Calculated properties

With r2SCAN+rVV10 on rev-vdW-DF2 geometries, we obtain for an ordered monolayer of the phosphonic acid C8H19O3P (R-PO(OH)2 → RPO3H* + H*, R = octyl, H* on a surface anion) on bare tetragonal SrTiO3(001), TiO2-ended (2.2 molecules per square nanometre, with 2 in the computational cell) (remark: this kind of calculation missed its lab check; such changes were mostly too negative) a change in work function on coating (the step in the vacuum level, with no band bending) of -0.60 eV.